Computed values

Calculations on Ba₄Co₃NiGa₈ (space group Cm) with HSE (remark: doubtful: it includes the strain energy of another functional's geometry) yield an energy of mixing ΔE_mix (reference states: BaNiGa₂ and BaCoGa₂, both in space group Cmcm) of -0.269 meV atom⁻¹. With HSE, we obtain for Ba₄CoNi₃Ga₈ (space group Cm) (remark: doubtful: it includes the strain energy of another functional's geometry) an energy of mixing ΔE_mix (reference states: BaNiGa₂ and BaCoGa₂, both in space group Cmcm) of -0.788 meV atom⁻¹.